First-principles data

LDA run on Ge-substituted wurtzite AlN (cation-site fraction 12.5%) with compensating cation vacancies (cation-site fraction 4.17%), fully relaxed, single Al40Ge6N48 SQS (remark: the same calculation in r2SCAN+rVV10 missed its lab check) finished: electromechanical coupling kt² = 7.8 %
LDA run on w-AlN:Gd with Gd at 16.7% of cation sites, fully relaxed, single Al40Gd8N48 SQS (remark: the same calculation in r2SCAN+rVV10 missed its lab check) finished: electromechanical coupling kt² = 9.3 %
HSE06 run on Li-Ga co-doped wurtzite ZnO with 25% Li and 25% Ga on the cation sites, fully relaxed, single Zn24Li12Ga12O48 SQS (remark: not checked against measurements) finished: electromechanical coupling kt² = 8.4 %
HSE06 run on Ga-Y co-doped wurtzite AlN with 12.5% Ga and 12.5% Y on the cation sites, fully relaxed, single Al36Ga6Y6N48 SQS (remark: the same calculation in r2SCAN+rVV10 missed its lab check) finished: electromechanical coupling kt² = 8.9 %
LDA run on wurtzite AlN with Ca on 8.33% of the cation sites and Si on 8.33% of the cation sites, (0001) film at +1% biaxial strain, one quasi-random Al40Ca4Si4N48 cell (remark: the same calculation in r2SCAN+rVV10 missed its lab check) finished: electromechanical coupling kt² = 11.2 %
PBEsol run on Zr-substituted wurtzite AlN (cation-site fraction 6.25%) with compensating cation vacancies (cation-site fraction 2.08%), (0001) film, +2% epitaxial strain, one Al44Zr3N48 SQS supercell (remark: the same calculation in r2SCAN+rVV10 missed its lab check) finished: electromechanical coupling kt² = 20.0 %
HSE06 run on wurtzite GaN with Sc on 25% of the cation sites, stress-free, one quasi-random Ga36Sc12N48 cell (remark: not checked against measurements) finished: electromechanical coupling kt² = 6.7 %
r2SCAN+rVV10 run on w-Ga0.75Sc0.25N:Gd with Gd at 12.5% of cation sites, fully relaxed, single Ga30Sc12Gd6N48 SQS (remark: not checked against measurements) finished: electromechanical coupling kt² = 14.0 %
r2SCAN+rVV10 run on wurtzite GaN with Gd on 50% of the cation sites, stress-free, one quasi-random Ga24Gd24N48 cell (remark: not checked against measurements) finished: electromechanical coupling kt² = 15.5 %
LDA run on Ca-Ti co-doped wurtzite AlN with 16.7% Ca and 16.7% Ti on the cation sites, (0001) film, -3% epitaxial strain, one Al32Ca8Ti8N48 SQS supercell (remark: the same calculation in r2SCAN+rVV10 missed its lab check) finished: electromechanical coupling kt² = 3.7 %
r2SCAN+rVV10 run on Ca-V co-doped wurtzite AlN with 16.7% Ca and 8.33% V on the cation sites, fully relaxed, single Al36Ca8V4N48 SQS (remark: this method missed its lab check) finished: electromechanical coupling kt² = 7.4 %
HSE06 run on Be/O co-substituted wurtzite Al0.67Sc0.33N (8.33% of cation sites Be, 8.33% of anion sites O), fully relaxed, single Al28Sc16Be4N44O4 SQS (remark: the same calculation in r2SCAN+rVV10 missed its lab check; functionals disagree widely) finished: electromechanical coupling kt² = 20.5 %
PBEsol run on wurtzite GaN with Zn on 4.17% of the cation sites and Nb on 2.08% of the cation sites, stress-free, one quasi-random Ga45Zn2NbN48 cell (remark: not checked against measurements) finished: electromechanical coupling kt² = 1.6 %
r2SCAN+rVV10 run on Ca-Zr co-doped wurtzite AlN with 16.7% Ca and 16.7% Zr on the cation sites, fully relaxed, single Al32Ca8Zr8N48 SQS (remark: this method missed its lab check) finished: electromechanical coupling kt² = 11.0 %
r2SCAN+rVV10 run on Mg-Ge co-doped wurtzite GaN with 4.17% Mg and 4.17% Ge on the cation sites, fully relaxed, single Ga44Mg2Ge2N48 SQS (remark: not checked against measurements) finished: electromechanical coupling kt² = 1.8 %
LDA run on B4 Zn0.67Mg0.33O with 4.17 uncompensated O vacancies per 100 O sites, fully relaxed, single Zn32Mg16O46 SQS (remark: not checked against measurements) finished: electromechanical coupling kt² = 12.3 %